Calculations on Cl segregant at the Ta-terminated Cu(111)/WC-type TaN(0001) coincidence interface (one solute per 0.66 nm² of interface, lattice-matched at 4:3 surface cells with a 30° twist, mismatch strain of -0.6% and -0.6% taken up by TaN) with r²SCAN (remark: not checked against measurements; an idealized interface, with no sites tried inside the TaN; the host has moments that may be an artifact; the conductor would break within itself first) yield a free-surface segregation energy in copper, solute on the Cu fracture surface, referenced to a bulk substitutional site (negative if bound) of -3.82 eV.

With harmonic transition-state theory on RPBE//rev-vdW-DF2, we obtain for SiI2N(C(CH3)(NCH3))(CH3)* → Me-amd* + SiI2* on the Ni/Si-terminated NiSi(111) surface (Me-amd: N,N'-dimethylacetamidinate) (remark: the surface itself rearranges; a bond is so stretched that an adsorbate may be little more than its pieces; only an estimate, as no saddle converged) a log10 of the reverse rate coefficient in s⁻¹ per surface site at 300 °C, for unit coverages of the reacting species of 0.8.

With HSE06, we obtain for polar orthorhombic (Pca21) HfO2 with Sc on 6.25% of the cation sites, compensating vacancies on 1.56% of the O sites and uncompensated vacancies on 1.56% of the O sites (stress-free, one quasi-random Hf30Sc2O62 cell, single domain, axis 1 the long one and 3 along the polarization as counted from fluorite) (remark: not checked against measurements) a piezoelectric modulus d33 of -1.7 pm/V, a piezoelectric modulus d31 of -3.2 pm/V, a piezoelectric modulus d32 of -1.4 pm/V, a piezoelectric modulus d15 of -3.0 pm/V, a piezoelectric modulus d24 of 6.1 pm/V and a clamped-film piezoelectric coefficient d33,f along c of -3.02 pm/V.

With LDA, we obtain for tetragonal ZrO2 (P42/nmc) with Ge on 12.5% of cation sites in a layer-by-layer filling of adjacent cation planes normal to the polar phase's b axis (Zr28Ge4O64 supercell, zero stress) (remark: not checked against measurements) a minimum pseudocubic lattice parameter of 4.978 angstrom, a middle pseudocubic lattice parameter of 5.061 angstrom and a length of the longest pseudocubic cell edge of 5.064 angstrom.

Calculations on the gas-phase dissociative ionization e⁻ + guan → (CH3)2CHNC(N(CH3)2)NC(CH3)2⁺ + H + 2 e⁻ (parent molecule: the neutral radical of the N,N'-diisopropyl-2-dimethylamidoguanidinato ligand) with PBE0-D3(BJ)//ωB97X-D3(BJ) (remark: not checked against measurements) yield a thermochemical threshold E_th(0 K) of 8.15 eV.

With HSE06, we obtain for a substitutional Be impurity at the Ga site in CuAu-ordered Ga0.5Al0.5As in P-4m2 (ordered structure, atoms exchanged with the bulk elements) (remark: not checked against measurements) a defect formation energy with E_F halfway between the VBM and CBM of 0.42 eV, a defect charge state q (E_F at midgap) of -1 e and an energy of formation for net charge -1 with the electron chemical potential at the VBM of 1.34 eV.

With PBE0-D3(BJ)/SMD//B3LYP-D4 with 12 explicit outer waters, we obtain for the reaction [Cu(C3H4N2)(H2O)2]⁺ + C3H4N2 ⇌ [Cu(C3H4N2)2]⁺ + 2 H2O in water (ligand, in any protonation state: imidazole) (remark: the same calculation in ωB97M-V/SMD missed its lab check; the method's mean absolute error on like measurements is 2.2 log units; a structure keeps a stray imaginary mode) a binding constant expressed as log10 K at 25 °C of 6.3.

With r²SCAN, we obtain for wurtzite GaN with Mg on 16.7% of the cation sites and Ta on 8.33% of the cation sites (stress-free, one quasi-random Ga36Mg8Ta4N48 cell) (remark: not checked against measurements) a longitudinal sound velocity v_33^D of 7.30 km/s.

With detailed balance with unit sticking on rev-vdW-DF2, we obtain for AlBrI2 adsorbed at the Al-terminated γ-TiAl(110) surface (remark: this method missed its lab check on binding energies; some starts fell apart, so it may be short-lived) a log₁₀ of the desorption rate coefficient in s⁻¹ at 200 °C of -5.8, a log₁₀ of the desorption rate coefficient in s⁻¹ at 300 °C of -1.8 and a log₁₀ of the desorption rate coefficient in s⁻¹ at 400 °C of 1.0.

Calculations on the reaction Si2H6(g) → SiH3* + SiH3* (dissociative adsorption) at the two atoms of the upper terrace's last dimer (bare Si and bare Si) on otherwise H-saturated Si(001)(2×1) containing rebonded SB steps (cell cross-section 4.73 nm² parallel to the surface) with transition-state theory on HSE06-D3(BJ)//r2SCAN+rVV10 (remark: r2SCAN+rVV10 missed its lab check on barriers) yield a log10(rate/s⁻¹) per free site from the gas at 1 Torr, 400 °C of 1.1, a log10(rate/s⁻¹) per free site from the gas at 1 Torr, 600 °C of 1.2, a log10(rate/s⁻¹) per free site from the gas at 1 Torr, 800 °C of 1.4, a log10(rate/s⁻¹) per free site from the gas at 1 Torr, 1000 °C of 1.5, a log10 of the rate constant in s⁻¹ from the adsorbed state at 400 °C of 8.6 and a log10 of the rate constant in s⁻¹ from the adsorbed state at 600 °C of 9.5.

Calculations on dissociative ionization of gas-phase RuS2 by electron impact to give RuS⁺ + S + 2e⁻ with PBE0-D3(BJ)//ωB97X-D3(BJ) (remark: not checked against measurements; a ground state's spin is unsure) yield a thermochemical threshold E_th(0 K) of 11.85 eV.

Calculations on a Zn atom (bonded to 4 O; 3.63 Å from the defect) at interstitial H (charge -1; as H on metal; nearest metals Zn at 1.7 Å, In at 2.0 Å, Zn at 2.4 Å, Ga at 3.2 Å and In at 3.2 Å) in amorphous indium gallium zinc oxide with an atomic ratio of In:Ga:Zn = 4:2:3 with r²SCAN (remark: not checked against measurements; a learned potential made the glass; usually not the lowest form at this charge; without the cell's charged background, about 0.2 eV higher per unit of positive charge; with the core hole its sign may differ) yield a Zn 1s XPS binding energy shift (initial-state approximation) referenced to the mean of all Zn sites in the defect-free film of -0.45 eV and an initial-state zinc 1s core-electron binding energy minus that of the same atom without the defect of -0.25 eV.